gas-phase electron-impact dissociative ionization YCl2I + e⁻ → Cl⁺ + YClI + 2e⁻ / PBE0-D3(BJ)//ωB97X-D3(BJ) (remark: not checked against measurements) / thermochemical threshold energy at 0 K: 18.23 eV
Σ27 (552)[1-10] symmetric tilt grain boundary in fcc Cu / r2SCAN / shortest Cu-Cu distance: 2.35 Å